Calculations on the band of the rock of CH3 bonded to C (mixed with the antisymmetric Hf-O stretch of O bonded to C and Hf; the 4th highest in wavenumber of 5 such; one mode per cell) at the reacting site after the step O-H* + Hf(OiPr)4 → O-Hf(OiPr)3* + iPrOH on α-cristobalite SiO2(101) with 4.9 single silanols per nm² (1.6 nm² cell) with rev-vdW-DF2 (remark: such values missed their lab check in r2SCAN+rVV10; the product may have lower forms) yield a harmonic frequency of 526 cm⁻¹.
Calculations on the band of the Mo-O stretch of O bonded to Al and Mo (one mode per cell) at the reacting site after the step O-MoF5* + H2O → O-MoF4(OH)* + HF (earlier: MoF6 binds at O-H and loses F as HF) on hydroxylated α-Al2O3(0001), with 15.3 bridging OH per nm² (1.4 nm² cell) with r²SCAN+rVV10 (remark: such values missed their lab check in r2SCAN+rVV10; the product may have lower forms) yield a harmonic frequency of 891 cm⁻¹ and a harmonic wavenumber after deuteration (H → D) of 881 cm⁻¹.
Calculations on the band of the Hf-N stretch of N bonded to two C and Hf (mixed with the rock of CH3 bonded to N; symmetric N-C stretch of CH3 bonded to N; 2 modes per cell) at the reacting site after the step Si-H* + HfCp(NMe2)3 → Si-Hf(C5H5)(NMe2)2* + HNMe2 on hydrogen-terminated silicon (100)-(2×1) with one hydrogen atom at each end of every dimer (cell area 1.2 nm²) with DFT (PBEsol) (remark: the product may have lower forms) yield an ω_harm (intensity-weighted mean) of 520 cm⁻¹.
With r²SCAN+rVV10, we obtain for a gain peak (mostly the N-H stretch of hydrogen-bonded NH2 bonded to Hf and Si) in the infrared difference spectrum (after less before, reacting groups only, field normal to the surface, 20 cm-1 line width) of the step N-H* + HfBr4 → N-HfBr3* + HBr on (0001) surface of β-Si₃N₄ bearing 6.0 NH₂ and 6.0 NH per square nanometer (cell area 1.5 nm²) (remark: such values missed their lab check in r2SCAN+rVV10; the product may have lower forms) a harmonic frequency of 3231 cm⁻¹.
With rev-vdW-DF2, we obtain for the band of the torsion of CH3 bonded to N (6 modes per cell) at the reacting site after the step Ti(NMe2)4 → Ti(NMe2)3* + NMe2* on bare Ru(0001) (1.0 nm² cell) (remark: such values missed their lab check in r2SCAN+rVV10; the product may have lower forms) an ω_harm (intensity-weighted mean) of 314 cm⁻¹.
With rev-vdW-DF2, we obtain for the band of the antisymmetric Si-O stretch of O bonded to Ga and Si (mixed with the Ga-O stretch of O bonded to Ga and Si; one mode per cell) at the reacting site after the step O-H* + O-SiH3* → (O)2SiH2* + H2 (earlier: SiH3(NiPr2) binds at O-H and loses NiPr2 as HNiPr2) on a-InGaZnO₄ surface at a coverage of 6.9 OH/nm² (cell area 1.2 nm²) (remark: such values missed their lab check in r2SCAN+rVV10; one small patch, and a learned potential made the glass; the product may have lower forms) a harmonic frequency of 939 cm⁻¹.
With rev-vdW-DF2, we obtain for the band of the O-H stretch of hydrogen-bonded OH bonded to two Hf (one mode per cell) at the reacting site before the step O-H* + GaEt3 → O-GaEt2* + C2H6 on OH-covered monoclinic HfO₂(1̄11) (2.3 terminal OH nm⁻², 2.3 bridging OH nm⁻²) (cell area 1.3 nm²) (remark: such values missed their lab check in r2SCAN+rVV10) a harmonic frequency of 2949 cm⁻¹.
With RPBE at r²SCAN's lattice, we obtain for the lithium-silver pair (Liᵢ–Ag_Zn) in wurtzite OZn (P6₃mc, no. 186) (charge 0, Cs symmetry, local vibrational mode: the highest of 6) (remark: its lab check passed, but had no case like this) a harmonic vibrational frequency of 732 cm⁻¹.
Calculations on the band of the bend of CH bonded to two C and two Mo (mixed with the C-C stretch of CH bonded to two C and two Mo; the 6th highest in wavenumber of 7 such; 4 modes per cell) at the reacting site before the step C5H5* → C5H4* + H* (earlier: Cp is adsorbed alone) on bare Mo(110) surface (cell area 1.1 nm²) with r²SCAN+rVV10 (remark: such values missed their lab check in r2SCAN+rVV10) yield an ω_harm (intensity-weighted mean) of 899 cm⁻¹.
Calculations on the fluorine-magnesium pair (Fᵢ–Mg_Si) in 4H-CSi (P6₃mc, no. 186) (4H polytype, charge 0, Cs symmetry, local vibrational mode: the highest of 6, mostly of atoms other than the defect's F and Mg) with DFT (r2SCAN) (remark: may lie within the host's longitudinal optical band) yield a harmonic vibrational frequency of 976 cm⁻¹.
Calculations on the phosphorus-boron pair (P_N–B_Ga) in wurtzite GaN (P6₃mc, no. 186) (charge 0, Cs symmetry, local vibrational mode: the highest of 7) with PBEsol at r²SCAN's lattice yield a harmonic vibrational frequency of 826 cm⁻¹.